First-principles data

amorphous La0.39Zr0.32Ti0.18Hf0.11O1.8 / r2SCAN (remark: a learned potential made the glass) / static k value: 23.9
amorphous silicon boron oxynitride (B/(Si+B) = 0.23, N/(N+O) = 0.47) / r2SCAN (remark: a learned potential made the glass) / static k value: 5.57
amorphous Hf0.5Ti0.5Ox / r2SCAN (remark: a learned potential made the glass) / static k value: 24.5
amorphous Si0.5La0.35Ti0.15O1.82 / r2SCAN (remark: a learned potential made the glass) / static k value: 12.3